Computed values

stibnite (antimony trisulfide), vanadium replacing Sb, 4c site, 5-fold coordinated by sulfur, average site–S distance 2.70 Å | DD-RSH-CAM | distance from the V atom to its nearest neighbour, S (charge 0) 2.34 Å | displacement of the V atom from the lattice site (charge 0) 0.38 Å | distance from the V atom to its nearest neighbour, S (charge -1) 2.46 Å | displacement of the V atom from the lattice site (charge -1) 0.25 Å | distance from the V atom to its nearest neighbour, S (charge -3) 2.50 Å | displacement of the V atom from the lattice site (charge -3) 0.25 Å
a Ge vacancy near the interface of SiO2 on relaxed Si0.25Ge0.75(001), 6.1 Å into the Si0.25Ge0.75 from interface 2, at a site bonded to 3 Ge + 1 Si | TASK (remark: one site in one model; a nearby site is lower; a lower state of another sort isn't counted; the same calculation in HSE06 missed its lab check) | transition level above valence band of Si0.25Ge0.75 (-1/-2) 0.53 eV
HfZrO4 (HZO) (space group Pc, no. 7), pair made of Al replacing Hf and W replacing Hf, polar orthorhombic phase, Hf and Zr in alternate (001) planes, charge -2, spin 3/2, about C1 symmetry, nucleus: W with 6 O at 2.07 to 2.17 Å, part of the defect and with the most spin | r²SCAN on HSE06 geometries (remark: transition-metal guests' couplings missed their lab check; the orbital term is left out, and may be large; the isotropic part lacks core polarization; in a test radical the isotropic part was over 25% off the all-electron value) | axial ¹⁸³W hyperfine coupling b (A∥ = a + 2b) 2.76 MHz
amorphous In-Ga-Zn-O (In:Ga:Zn = 3:2:1), Ga atom (bonded to 4 O; 3.67 Å from the defect) at an O vacancy with one H 3.5 Å away (charge -1; as H on metal; the missing O was bonded to 1 Ga and 3 Zn; the metals nearest to the vacant site are Zn at 1.5 Å, Ga at 1.7 Å, Zn at 2.0 Å, In at 3.3 Å and Ga at 3.5 Å) | DFT-r2SCAN (remark: not checked against measurements; a learned potential made the glass; metals trap two of the electrons, and in HSE06 such forms are almost never as stable as charge +1; without the cell's charged background, about 0.2 eV higher per unit of positive charge; with the core hole its sign may differ) | initial-state Ga 1s binding-energy shift (relative to its element's mean in the defect-free film) 0.26 eV | initial-state Ga 1s binding-energy shift (relative to the same atom without the defect) -0.09 eV
COOH adsorbed on Mo(321) precovered with 1.8 acac per nm², 1.67 nm² cell, acac: acetylacetonate | r²SCAN+rVV10//rev-vdW-DF2 (remark: the same calculation in rev-vdW-DF2 missed its lab check on clean surfaces; the layer has a lower arrangement that the search missed) | formation energy (against H2O(g), CH4(g) and H2(g)) 0.34 eV
extra O atom at an interstitial site near the amorphous Al2O3/amorphous SiO2 interface, defect bonded to 1 Al and 1 Si at q = +1 and to 1 Al and 1 Si at q = -2, located in amorphous SiO2 0.7 Å from interface 2 | DFT-HSE06 (remark: one site in one model; the defect moves or rebonds away from this site; its depth differs with its charge; this method missed its lab check; includes rebonding) | mass-weighted displacement ΔQ between the charge states (0/-1) 4.8 amu^½ Å
fluorinated β-Ga2O3(010) with 11.6×10¹⁴ F/cm², ligand transfer F* + Zn(CH3)2 → CH3* + ZnF(CH3), which hands CH3 to a top Ga atom (originally bonded to 3 F and 2 O), periodic surface cell, 1.37 nm² in area | r²SCAN+rVV10 (remark: the product has a lower form; the surface is metastable, as it has a lower form) | zero-point correction to the reaction energy (from the separated reactants to the separated products) 0.04 eV
ZnInGaO4 (indium gallium zinc oxide) (space group R3m, no. 160), Be replacing Ga, ordered cell, defect charge +1 | DFT-r2SCAN | displacement of Be from the lattice site 0.39 Å
α-cristobalite SiO2(101) surface with 4.9 single silanol groups per nm², S atom (in FeHS; bonded to H and Fe; accepting an H bond from O) of the adsorbed product of the step O-Fe(C5H5)* + H2S → O-Fe(SH)* + CpH (earlier: FeCp2 binds at O-H and loses Cp as CpH), surface concentration Γ = 0.61 nm⁻² | r²SCAN ΔSCF on r²SCAN+rVV10 geometries (remark: not checked against measurements; the product may have lower forms; less sure, as electrons probably drifted into a level that the hole pulls down) | core-level S 2p3/2 binding-energy shift (relative to S bonded to 2 H in gaseous H2S) -2.12 eV | final-state (screening) part of the S 2p3/2 shift (relative to S bonded to 2 H in gaseous H2S) -1.79 eV
LaCl3 (10-10), ligand transfer Cl* + HCOOH → HCOO* + HCl, which hands HCOO to a top La atom (originally bonded to 8 Cl), periodic surface cell, 1.96 nm² in area | transition-state theory on rev-vdW-DF2//r²SCAN+rVV10 (remark: r2SCAN+rVV10 missed its lab check on barriers) | log10 of the rate of crossing the barrier in s⁻¹ (from the gas at 1 Torr, per free site, 150 °C) -1.2 | log10 of the rate of crossing the barrier in s⁻¹ (from the gas at 1 Torr, per free site, 250 °C) -0.8 | log10 of the rate of crossing the barrier in s⁻¹ (from the gas at 1 Torr, per free site, 350 °C) -0.4 | log10 of the rate constant of crossing the barrier in s⁻¹ (from the adsorbed state, 150 °C) -1.0 | log10 of the rate constant of crossing the barrier in s⁻¹ (from the adsorbed state, 250 °C) 1.6 | log10 of the rate constant of crossing the barrier in s⁻¹ (from the adsorbed state, 350 °C) 3.3
O adatom on Ru(0001) with a preadsorbed N,N′-dimethylacetamidinate coverage of 3.1 nm⁻², 1.59 nm² cell, Me-amd: N,N'-dimethylacetamidinate | r²SCAN+rVV10//rev-vdW-DF2 (remark: the same calculation in rev-vdW-DF2 missed its lab check on clean surfaces; the clean surface's cell may differ in width) | change in adsorption energy from the clean surface (positive if weaker) 0.07 eV
amorphous oxide of Ga and Zn in the atomic ratio 1:1, O atom (neighbours Ga at 1.81 Å (which has 4 O), Zn at 1.91 Å (4 O), Zn at 1.91 Å (4 O)), quenched, defect-free, sample ID 6, 1 eV broadening applied, energy calibrant: measured ZnO peak | r²SCAN with half a core hole (remark: not checked against measurements; a learned potential made the glass) | peak cross-section of the O K-edge absorption (1st of 4 peaks) 1.05 Mb | peak cross-section of the O K-edge absorption (2nd of 4 peaks) 1.00 Mb | peak cross-section of the O K-edge absorption (3rd of 4 peaks) 0.82 Mb | peak cross-section of the O K-edge absorption (4th of 4 peaks) 0.63 Mb
amorphous oxide of Ga and Zn in the atomic ratio 1:5, Zn atom (neighbours O at 1.98, 1.99, 2.03 and 2.04 Å; nearest metal Zn at 2.84 Å; 3.05 Å from the defect) at an O vacancy with one H 3.4 Å away (charge 0; as H on metal; the missing O was bonded to 1 Ga and 3 Zn; the metals nearest to the vacant site are Ga at 1.6 Å, Zn at 1.9 Å, Zn at 2.4 Å, Zn at 2.5 Å and Zn at 3.3 Å) | DFT-r2SCAN (remark: a learned potential made the glass; the structure isn't a minimum in HSE06; this form is never the stable one in HSE06) | net s spin on the atom (in its PAW sphere) 0.002 electrons | net p spin on the atom (in its PAW sphere) 0.002 electrons | net d spin on the atom (in its PAW sphere) 0.002 electrons
SiC (silicon carbide) (space group F-43m, no. 216), under [111] uniaxial compressive stress | DFT-r2SCAN | shortest Si-C distance (among the unstrained crystal's neighbours, at the highest stress) 1.73 Å | longest Si-C distance (among the unstrained crystal's neighbours, at the highest stress) 1.88 Å
reaction Al(CH3CH(CH2)CH3)Br2* → Al(CH3CH(CH2)CH3)Br* + Br* on Al-terminated D023-ZrAl3(110) | RPBE//rev-vdW-DF2 (remark: this method puts whole depositions too far uphill) | reaction energy (each species adsorbed separately) -0.25 eV
bare (001) surface of monoclinic HfO2, surface Hf atom (bonded to 6 O; 0.9 Å below the adsorbate-free surface's top heavy atom) beside intact adsorbed trisilylamine, surface concentration Γ = 0.95 nm⁻² | r²SCAN+rVV10 (remark: the surface is metastable, as it has a lower form; at best metastable, as a reacted form is lower; a bond of the surface opens) | shortest bond length Hf-O 2.03 Å | longest bond length Hf-O 2.22 Å
Ga3AlP4 (space group P-43m, no. 215), Sc replacing Ga, chemically ordered alloy | DFT-HSE06 | distance from the Sc atom to its nearest neighbour, P (charge 0) 2.50 Å | displacement of the Sc atom from the lattice site (charge 0) 0.02 Å
Ge(100)-(2×1) with every dimer capped by one SH and one H, the SH groups aligned on one side of the row, Hf atom (in C6H18HfN3; bonded to 3 N, and to S of the surface) of the adsorbed product of the step S-H* + Hf(NMe2)4 → S-Hf(NMe2)3* + HNMe2, surface concentration Γ = 0.78 nm⁻² | HSE06 ΔSCF on r²SCAN+rVV10 geometries (remark: its lab check passed, but had no case like this; its calibration, in a metal, may not carry over; the product may have lower forms; less sure for a transition metal in a compound) | core-level Hf 4f7/2 binding energy (from the vacuum level of the adsorbate-free surface, calibrated to one measured line) 20.18 eV
a single Ta adatom at a B step (with a triangular microfacet) of Hf(0001) | RPBE (remark: the adatom is metastable, as it's lower once it enters or rearranges the surface) | energy at the step's foot relative to the terrace -1.232 eV
Mo–N bond breaking by HF2⁻(aq) in the MoO2(OH)-NHMoO2OH cluster model of an oxidized Mo nitride surface, 3 additional explicit water molecules, 1 M etchant, pathway in which the metal first binds the incoming group | ωB97M-V/SMD//B3LYP-D4 (remark: this method missed its lab check; the change with temperature is unreliable; another path, with a much lower barrier, may be taken instead; the metal has fewer neighbors than in many solids, so may react far more easily than its film; the metal may hold too few waters; ωB97M-V's barriers on metals are below measured ones; forms with a further bridge, which can be much lower, were left out) | Gibbs energy barrier at 80 °C (largest rise from the reactants or any minimum reached first) 21.6 kJ/mol | log10 of the Eyring rate per bond in s⁻¹ (80 °C, 1 mol/L of etchant) 9.7
fluorinated α-Al2O3(1-102) with 8.2 terminal and 8.2 bridging F per nm², Cl atom (bonded to Al of the surface) of reacted HfCl4 (split into Cl3Hf (on F) and Cl (on Al)), surface concentration Γ = 0.82 nm⁻² | PBEsol ΔSCF on r²SCAN+rVV10 geometries (remark: its lab check passed, but had no case like this; the surface is metastable, as it has a lower form; other products may be lower) | core-level Cl 2p3/2 binding energy (from the vacuum level of the adsorbate-free surface, calibrated to one measured line) 207.74 eV
amorphous form of In2O3, In atom (with a share of the trapped electrons; neighbours O at 2.08, 2.09, 2.15 and 2.47 Å; nearest metal In at 2.82 Å; 4.18 Å from the defect) at interstitial H (charge -1; as a hydroxyl; nearest metals In at 2.5 Å, In at 2.6 Å, In at 2.8 Å, In at 2.9 Å and In at 3.3 Å) | DFT-r2SCAN (remark: a learned potential made the glass; it may ionize in a larger cell; metals trap two of the electrons, and in HSE06 such forms are almost never as stable as charge +1) | gain of s electrons in the atom's sphere (relative to the same atom without the defect) 0.12
ZrSSe (Se-Zr-S from the bottom) on PtSe2 bilayer in AbC CbA stacking, site letters run upward, cations lowercase and anions uppercase, layers constrained to equal in-plane lattice constants | HSE06-D3(BJ) on r²SCAN+rVV10 geometries (remark: not checked against measurements) | electrostatic potential step (vacuum above minus below) -61.3 mV
second intermediate in the aqueous cleavage of the Si-C bond of SiF3-C≡CH (a cluster model of a low-k film, as made or after a plasma) by OH⁻, 3 further explicit waters, etchant at 1 mol/L, associative path; at this point: with the bond broken and a new group on the center | ωB97M-V/SMD//B3LYP-D4 | intrinsic atomic orbital charge on the central Si 2.11 e | intrinsic atomic orbital charge on the leaving C -0.55 e | Si-O Wiberg bond order (new bond) 0.90